{"formula": "wurtzite aluminum nitride", "sg": "P63mc, No. 186", "case": "aluminum-site platinum, charge -1, spin 1, about Cs symmetry, nucleus: Al with 4 N at 1.82 to 1.90 Å, 3.04 Å from the atom with the most spin, mean of 2 alike", "xc": "PBEsol on HSE06 geometries", "remark": "the isotropic part lacks core polarization", "²⁷Al isotropic hyperfine coupling constant [MHz]": 8.03, "²⁷Al dipolar hyperfine coupling b (A∥ = a_iso + 2b) [MHz]": 0.58}